First-principles data

Zn4Ti5SnO16 (Cm, No. 8) was studied in r2SCANh, where its net moment equals 0.0 μB per atom.

Within r2SCAN meta-GGA, Ba5Pd6 (Cmmm, No. 65) is found to have a net moment of 0.0 μB per atom.

Within r2SCAN meta-GGA, Zn2SnSe4 (I-42m, No. 121) is found to have a net moment of 0.0 μB per atom.

Within HSE06 hybrid DFT, YFe(BO3)2 (R-3) is found to have a net moment of 0.0 μB per atom.

Within r2SCANh, Sc17Ir6SbO36 (P1) is found to have a net moment of 0.0 μB per atom.

Within r2SCANh, SrPb7Zr4Ti4O24 (Fmm2, No. 42) is found to have a net moment of 0.0 μB per atom.

Within r2SCAN meta-GGA, sigma-phase Ta2Al is found to have a net moment of 0.0 μB per atom.

La31Bi (Pm-3m) was studied in r2SCAN meta-GGA, where its net moment equals 0.0 μB per atom.

LiCu2 (Fd-3m, No. 227) was studied in r2SCAN+rVV10, where its net moment equals 0.0 μB per atom.

Hf24Ge15Bi (Imm2, No. 44) was studied in r2SCAN meta-GGA, where its net moment equals 0.0 μB per atom.

Within r2SCAN meta-GGA, Co16Si15Bi (Fm-3m, No. 225) is found to have a net moment of 0.4 μB per atom.

LiY3Al2 (P-3m1) was studied in r2SCAN meta-GGA, where its net moment equals 0.0 μB per atom.

Ni2Zn5 (P4/mbm) was studied in r2SCAN meta-GGA, where its net moment equals 0.0 μB per atom.

TaVC2 (R-3m, No. 166) was studied in r2SCAN meta-GGA, where its net moment equals 0.0 μB per atom.

Within r2SCAN+rVV10, ordered Mg0.8Hg0.2S (R3m, No. 160) is found to have a net moment of 0.0 μB per atom.

Ca2Pd2Ga (Fdd2, No. 43) was studied in r2SCAN meta-GGA, where its net moment equals 0.0 μB per atom.